Crystal	Space group	System	Theory	Magnetic moment of Ti (in the lowest state) [μB]	Relaxation volume (in the lowest state) [Å³]	Shortest Ti-Hf distance (in the lowest state) [Å]
hexagonal Hf	P63/mmc	vacancy-assisted titanium migration, occupying the Hf lattice site, associated with a missing Hf atom	r2SCAN	0	-13.1	3.07